First-principles data

Crystal & System & Method & Remark & Result \\
\hline
methylated amorphous SiO2 (a model of SiOCH), with 2.8 Si-CH3 and 1.4 OH per nm², carrying the product of O-H* + MoCp2H2 → O-MoH2(C5H5)* + CpH & reaction MoH2(C5H5)* + H2 → MoH3* + CpH, 1.45 nm² cell, gas at 10 Pa & transition-state theory on r2SCAN+rVV10 & not checked against measurements; a higher saddle may lie on the way; an unconfirmed saddle; one patch of a glass that a learned potential made; the slab may have a lower form & activation energy for reaction out of the adsorbed state from the Arrhenius equation at 250 °C 0.79 eV; log10 of the attempt frequency for reaction from the adsorbed state in s⁻¹ at 250 °C 12.6; decadic logarithm of the rate coefficient in s⁻¹ for reaction out of the adsorbed state at 250 °C 4.9; log10 of the reactive sticking probability at 250 °C -25.1 \\
amorphous HfO2 with 6.7 F per nm² & reaction [C4H9S]* + MoCl5 → Cl* + [C4H9S]MoCl4 at a full inhibitor layer of butanethiol (bound by BuSH + F* → C4H9S* + HF; 4.2 per nm²), less one molecule per cell,, 1.19 nm² cell, gas at 10 Pa & transition-state theory on r2SCAN+rVV10 & not checked against measurements; from a constrained structure, not a true saddle; one patch of a glass that a learned potential made; the slab has a lower form; the top may be a constrained point on the way into the layer; with estimated vibrations & activation energy for reaction out of the adsorbed state from the Arrhenius equation at 400 °C 0.67 eV; log10 of the attempt frequency for reaction from the adsorbed state in s⁻¹ at 400 °C 13.2; decadic logarithm of the rate coefficient in s⁻¹ for reaction out of the adsorbed state at 400 °C 8.2; log10(k_rev/s⁻¹) at 400 °C 7.1; log10 of the reactive sticking probability at 400 °C -2.9 \\
GaN(0001), with OH on three in four of the top Ga atoms and H2O on the rest & reaction O-H* + Ru(tmm)(CO)3 → O-Ru(CO)3(tmm·H)* (Ru(tmm)(CO)3 = tricarbonyl(trimethylenemethane)ruthenium), 1.05 nm² cell, gas at 10 Pa & transition-state theory on r2SCAN+rVV10 & this method missed its lab check on sticking probabilities; other bonds change too; the polar slab has an unscreened field; the slab has a lower form; with estimated vibrations & activation energy for reaction out of the adsorbed state from the Arrhenius equation at 250 °C 1.22 eV; log10 of the attempt frequency for reaction from the adsorbed state in s⁻¹ at 250 °C 12.0; decadic logarithm of the rate coefficient in s⁻¹ for reaction out of the adsorbed state at 250 °C 0.3; log10 of the one-way (forward) rate per site in s⁻¹ at 250 °C, with no reverse reaction -8.5 \\
AlN(0001), with NH2 on three in four of the top Al atoms and NH3 on the rest, carrying the product of N-H* + Ru(EtCp)(NC4H4) → N-Ru(EtCp)* + pyrrole & reaction Ru(EtCp)* + H2 → RuH(EtCp)* + H* (with that H on an atom that held the fragment), 1.00 nm² cell, gas at 10 Pa & transition-state theory on HSE06-D3(BJ)//r2SCAN+rVV10 & not checked against measurements; the polar slab has an unscreened field; the precursor's own reaction is doubtful & activation energy for reaction out of the adsorbed state from the Arrhenius equation at 250 °C 0.89 eV; decadic logarithm of the rate coefficient in s⁻¹ for reaction out of the adsorbed state at 250 °C 1.6; log10(k_rev/s⁻¹) at 250 °C 4.3; log10 of the one-way (forward) rate per site in s⁻¹ at 250 °C, with no reverse reaction -5.8 \\
Si0.5Ge0.5(100):OH,H with OH on Si and H on Ge in each dimer, alternating sides along the row & reaction O-[C3H9Si]* + HfCl4 → O-HfCl3* + [C3H9Si]Cl at a full inhibitor layer of (dimethylamino)trimethylsilane (bound by SiMe3(NMe2) + H* → SiC3H9* + C2H7N; 3.3 per nm²), 1.22 nm² cell, gas at 10 Pa & transition-state theory on HSE06-D3(BJ)//r2SCAN+rVV10 & not checked against measurements; a higher saddle may lie on the way; one random arrangement of the alloy; with estimated vibrations & activation energy for reaction out of the adsorbed state from the Arrhenius equation at 250 °C 2.52 eV; decadic logarithm of the rate coefficient in s⁻¹ for reaction out of the adsorbed state at 250 °C -12.1; log10(k_rev/s⁻¹) at 250 °C 7.9; log10 of the reactive sticking probability at 250 °C -25.6 \\
clean platinum (111) surface & reaction C6H15O3Si* + H2O → Si(nPr)(OMe)3 + OH* at a full inhibitor layer of trimethoxy(propyl)silane (bound by Si(nPr)(OMe)3 → SiC6H15O3* + ½ H2; 1.8 per nm²), 1.67 nm² cell, gas at 10 Pa & transition-state theory on rev-vdW-DF2//r2SCAN+rVV10 & r2SCAN+rVV10 missed its lab check on layers' densities and losses & activation energy for reaction out of the adsorbed state from the Arrhenius equation at 250 °C 1.44 eV; decadic logarithm of the rate coefficient in s⁻¹ for reaction out of the adsorbed state at 250 °C -1.7; log10(k_rev/s⁻¹) at 250 °C 4.9; E_a for desorption of the gaseous product (Arrhenius, 250 °C) 1.02 eV; log10 k_des (k_des in s⁻¹) for the gaseous product at 250 °C 9.2; log10 of the reactive sticking probability at 250 °C -13.9 \\
amorphous WO3 slab with a surface OH density of 4.1 per nm², modeling the native oxide on tungsten & reaction O-H* + Mo(MeCp)(CO)2(NO) → O-Mo(CO)2(NO)* + MeCpH (Mo(MeCp)(CO)2(NO) = dicarbonyl(methylcyclopentadienyl)(nitrosyl)molybdenum), 1.46 nm² cell, gas at 10 Pa & transition-state theory on optB88-vdW//r2SCAN+rVV10 & r2SCAN+rVV10 missed its lab check on sticking probabilities; a lower path may exist; one patch of a glass that a learned potential made & activation energy for reaction out of the adsorbed state from the Arrhenius equation at 250 °C 0.73 eV; decadic logarithm of the rate coefficient in s⁻¹ for reaction out of the adsorbed state at 250 °C 5.6; log10(k_rev/s⁻¹) at 250 °C 8.2; log10 of the reactive sticking probability at 250 °C -3.9 \\
Cu2O(100) with 5.6 bridging OH per nm² (a model of copper's native oxide), carrying the product of CoCp(CO)2 → C7H4CoO2* + H* (by C-H scission) & reaction Co(CO)2(C5H4)* + H2 → Co(CO)(C5H4)(H2)* + CO (with the co-reactant's H-H bond parted), 1.43 nm² cell, gas at 10 Pa & transition-state theory on optB88-vdW//r2SCAN+rVV10 & not checked against measurements; a higher saddle may lie on the way; a spin crossing wasn't calculated; an approximate top, which may be no true saddle; its electronic state is in doubt; the precursor's own reaction is doubtful; with estimated vibrations & activation energy for reaction out of the adsorbed state from the Arrhenius equation at 250 °C 2.13 eV; decadic logarithm of the rate coefficient in s⁻¹ for reaction out of the adsorbed state at 250 °C -8.4; log10(k_rev/s⁻¹) at 250 °C 0.7; log10 of the reactive sticking probability at 250 °C -21.4 \\
silicon (100)-(2×1) surface in which every dimer carries one NH2 group and one hydrogen atom (NH2 always on the same side of the row) & reaction Si-H* + Ru(EtCp)2 → Si-Ru(EtCp)* + EtCpH (Ru(EtCp)2 = bis(ethylcyclopentadienyl)ruthenium) at a full inhibitor layer of butanethiol (bound by BuSH + NH2* → C4H9S* + NH3; 3.4 per nm²), less one molecule per cell,, 1.18 nm² cell, gas at 10 Pa & transition-state theory on r2SCAN+rVV10 & not checked against measurements; a spectator ligand has slipped on or left its metal; an unconfirmed saddle; crowded by its periodic images; with estimated vibrations & activation energy for reaction out of the adsorbed state from the Arrhenius equation at 250 °C 2.43 eV; log10 of the attempt frequency for reaction from the adsorbed state in s⁻¹ at 250 °C 11.1; decadic logarithm of the rate coefficient in s⁻¹ for reaction out of the adsorbed state at 250 °C -12.3 \\
hydroxylated (0001) face of hexagonal La2O3 at an areal OH density of 10.0 nm⁻² & reaction [C4H9S]* + Ru(EtCp)2 → EtCp* + [C4H9S]Ru(EtCp) (Ru(EtCp)2 = bis(ethylcyclopentadienyl)ruthenium) at a full inhibitor layer of butanethiol (bound by BuSH + OH* → C4H9S* + H2O; 5.8 per nm²), 1.20 nm² cell, gas at 10 Pa & transition-state theory on rev-vdW-DF2//r2SCAN+rVV10 & not checked against measurements; crowded by its periodic images; from a constrained structure, not a true saddle; the slab has a lower form; the surface has many forms, and lower ones may exist; with estimated vibrations & activation energy for reaction out of the adsorbed state from the Arrhenius equation at 250 °C 10.80 eV; decadic logarithm of the rate coefficient in s⁻¹ for reaction out of the adsorbed state at 250 °C -91.3 \\
clean copper (110) surface & reaction Ru(tmm)(CO)3 → Ru(CO)3* + tmm* (Ru(tmm)(CO)3 = tricarbonyl(trimethylenemethane)ruthenium), 1.08 nm² cell, gas at 10 Pa & transition-state theory on rev-vdW-DF2//r2SCAN+rVV10 & this method missed its lab check on sticking probabilities; a higher saddle may lie on the way; crowded by its periodic images; the adsorbed molecule has a nearly broken bond & activation energy for reaction out of the adsorbed state from the Arrhenius equation at 250 °C 0.33 eV; decadic logarithm of the rate coefficient in s⁻¹ for reaction out of the adsorbed state at 250 °C 10.5; log10 of the one-way (forward) rate per site in s⁻¹ at 250 °C, with no reverse reaction 4.2 \\
native oxide of molybdenum, modeled as amorphous MoO3 with 4.1 OH per nm² & reaction O-H* + MoO2Cl2 → O-MoO2Cl* + HCl at a full inhibitor layer of pyridine (bound by pyridine → C5H4N* + H*; 2.0 per nm²), 1.46 nm² cell, gas at 10 Pa & transition-state theory on r2SCAN+rVV10 & not checked against measurements; a structure isn't fully relaxed; from a constrained structure, not a true saddle; its electronic state is in doubt; one patch of a glass that a learned potential made; with estimated vibrations & activation energy for reaction out of the adsorbed state from the Arrhenius equation at 400 °C 0.94 eV; log10 of the attempt frequency for reaction from the adsorbed state in s⁻¹ at 400 °C 12.7; decadic logarithm of the rate coefficient in s⁻¹ for reaction out of the adsorbed state at 400 °C 5.7 \\
clean tungsten (110) surface & reaction HfCp(NMe2)3 → C11H22HfN3* + H* (by C-H scission; HfCp(NMe2)3 = (cyclopentadienyl)tris(dimethylamido)hafnium) at a full inhibitor layer of aniline (bound by aniline → C6H6N* + ½ H2; 2.7 per nm²), 1.48 nm² cell, gas at 10 Pa & transition-state theory on r2SCAN+rVV10 & not checked against measurements; with estimated vibrations & activation energy for reaction out of the adsorbed state from the Arrhenius equation at 250 °C 1.04 eV; log10 of the attempt frequency for reaction from the adsorbed state in s⁻¹ at 250 °C 8.2; decadic logarithm of the rate coefficient in s⁻¹ for reaction out of the adsorbed state at 250 °C -1.8; log10 of the reactive sticking probability at 250 °C -12.7 \\
clean rhodium (111) surface & reaction Ru(tmm)(CO)3 → C7H5O3Ru* + H* (by C-H scission; Ru(tmm)(CO)3 = tricarbonyl(trimethylenemethane)ruthenium) at a full inhibitor layer of (dimethylamino)trimethylsilane (bound by SiMe3(NMe2) → SiC5H14N* + ½ H2; 2.0 per nm²), less one molecule per cell,, 0.99 nm² cell, gas at 10 Pa & transition-state theory on r2SCAN+rVV10 & not checked against measurements; crowded by its periodic images; r2SCAN+rVV10's magnetism here may be an artefact; with estimated vibrations & activation energy for reaction out of the adsorbed state from the Arrhenius equation at 250 °C 0.56 eV; log10 of the attempt frequency for reaction from the adsorbed state in s⁻¹ at 250 °C 13.1; decadic logarithm of the rate coefficient in s⁻¹ for reaction out of the adsorbed state at 250 °C 7.7 \\
a-Al2O3 (7.2 OH/nm²) & reaction C6H15OSi* + H2 → C6H16OSi + H* at a full inhibitor layer of butyl(dimethylamino)dimethylsilane (bound by SiMe2(nBu)(NMe2) + H* → SiC6H15* + C2H7N; 2.7 per nm²), 1.11 nm² cell, gas at 10 Pa & transition-state theory on ωB97M-V//r2SCAN+rVV10 & r2SCAN+rVV10 missed its lab check on layers' densities and losses; one patch of a glass that a learned potential made; the slab has a lower form & activation energy for reaction out of the adsorbed state from the Arrhenius equation at 250 °C 1.97 eV; decadic logarithm of the rate coefficient in s⁻¹ for reaction out of the adsorbed state at 250 °C -7.4; log10(k_rev/s⁻¹) at 250 °C 12.2; log10 of the reactive sticking probability at 250 °C -21.3 \\
bare NiSi(010) surface, indexed in Pnma with b as the shortest axis & reaction [C4H9S]* + MoCl5 → Cl* + [C4H9S]MoCl4 at a full inhibitor layer of butanethiol (bound by BuSH → C4H9S* + H*; 4.4 per nm²), 1.13 nm² cell, gas at 10 Pa & transition-state theory on optB88-vdW//r2SCAN+rVV10 & not checked against measurements; each molecule is taken to wait as the bound ion; from a constrained structure, not a true saddle; the adsorbed precursor is ionized, so this holds only at about one per cell; the products lie above the transition state; the slab has a lower form; with estimated vibrations & activation energy for reaction out of the adsorbed state from the Arrhenius equation at 400 °C 1.41 eV; decadic logarithm of the rate coefficient in s⁻¹ for reaction out of the adsorbed state at 400 °C 2.0 \\